First-principles data

Q: What does r²SCAN with spin–orbit coupling give for mobile electrons in gallium titanium oxide Ga4TiO8 (C2/m)?
A: The Seebeck coefficient at 900 K (doping 1e+18 per cm³) is -741 μV/K, the Seebeck coefficient at 900 K (doping 1e+19 per cm³) is -542 μV/K, the Seebeck coefficient at 900 K (doping 1e+20 per cm³) is -344 μV/K and the Seebeck coefficient at 900 K (doping 1e+21 per cm³) is -142 μV/K.

Q: What does r²SCAN with spin–orbit coupling give for electrons in Ba3Ir(CN)3 (P63/m) (remark: The undoped crystal's own electrons and holes change the coefficient by 10 μV/K or more up to 10¹⁸ per cm³ at 600 K and up to 10¹⁹ at 900 K, and the second set's often at heavier doping and lower temperature too. Those values hang on the gap, and on giving electrons and holes the same relaxation time. r2SCAN usually makes a gap too narrow. HSE06 gives these bands a gap of 1.15 eV)?
A: The Seebeck coefficient at 900 K (doping 1e+18 per cm³) is -256 μV/K, the Seebeck coefficient at 900 K (doping 1e+19 per cm³) is -358 μV/K, the Seebeck coefficient at 900 K (doping 1e+20 per cm³) is -207 μV/K and the Seebeck coefficient at 900 K (doping 1e+21 per cm³) is -59 μV/K.

Q: What does r²SCAN with spin–orbit coupling give for mobile electrons in CdAg2SiSe3S (Cm)?
A: The Seebeck coefficient at 900 K (doping 1e+18 per cm³) is -400 μV/K, the Seebeck coefficient at 900 K (doping 1e+19 per cm³) is -217 μV/K and the Seebeck coefficient at 900 K (doping 1e+20 per cm³) is -80 μV/K.

Task: estimate the r²SCAN with spin–orbit coupling result for holes in SrGe3S4 (Pm) (remark: The undoped crystal's own electrons and holes change the coefficient by 10 μV/K or more up to 10¹⁸ per cm³ at 900 K, and the second set's often at heavier doping and lower temperature too. Those values hang on the gap, and on giving electrons and holes the same relaxation time. r2SCAN usually makes a gap too narrow. HSE06 gives these bands a gap of 1.19 eV).
Answer: Seebeck coefficient at 900 K (doping 1e+18 per cm³) 409 μV/K, Seebeck coefficient at 900 K (doping 1e+19 per cm³) 475 μV/K, Seebeck coefficient at 900 K (doping 1e+20 per cm³) 282 μV/K and Seebeck coefficient at 900 K (doping 1e+21 per cm³) 104 μV/K

Task: estimate the r²SCAN with spin–orbit coupling result for holes in the valence band of Al6Cd4O12S (I-43m) (remark: The holes are so heavy that they may hop rather than move in bands, which the calculation assumes).
Answer: Seebeck coefficient at 900 K (doping 1e+18 per cm³) 945 μV/K, Seebeck coefficient at 900 K (doping 1e+19 per cm³) 747 μV/K, Seebeck coefficient at 900 K (doping 1e+20 per cm³) 549 μV/K and Seebeck coefficient at 900 K (doping 1e+21 per cm³) 350 μV/K

Q: What does r²SCAN with spin–orbit coupling give for mobile electrons in YPS (P21/m)?
A: The Seebeck coefficient at 900 K (doping 1e+18 per cm³) is -593 μV/K, the Seebeck coefficient at 900 K (doping 1e+19 per cm³) is -396 μV/K, the Seebeck coefficient at 900 K (doping 1e+20 per cm³) is -208 μV/K and the Seebeck coefficient at 900 K (doping 1e+21 per cm³) is -74 μV/K.

Q: What does r²SCAN with spin–orbit coupling give for electrons in CuPt-ordered In2AsP (R3m) (remark: The undoped crystal's own electrons and holes change the coefficient by 10 μV/K or more up to 10¹⁸ per cm³ at 900 K, and the second set's often at heavier doping and lower temperature too. Those values hang on the gap, and on giving electrons and holes the same relaxation time. r2SCAN usually makes a gap too narrow. HSE06 gives these bands a gap of 0.74 eV)?
A: The Seebeck coefficient at 900 K (doping 1e+18 per cm³) is -226 μV/K and the Seebeck coefficient at 900 K (doping 1e+19 per cm³) is -120 μV/K.

Q: What does HSE06 with spin–orbit coupling give for holes in Y2MgSe4 (Fd-3m)?
A: The Seebeck coefficient at 900 K (doping 1e+18 per cm³) is 674 μV/K, the Seebeck coefficient at 900 K (doping 1e+19 per cm³) is 476 μV/K, the Seebeck coefficient at 900 K (doping 1e+20 per cm³) is 281 μV/K and the Seebeck coefficient at 900 K (doping 1e+21 per cm³) is 111 μV/K.